Calculated properties

crystal, space group, theory, ρ [g cm⁻³], signed distance to the hull of all other phases (positive above) [meV atom⁻¹], cohesive energy [eV atom⁻¹], DOS(EF) [per eV per atom]
Y3P2Se, P-3m1, r2SCAN meta-GGA, 4.84, -5, 5.62, 0.21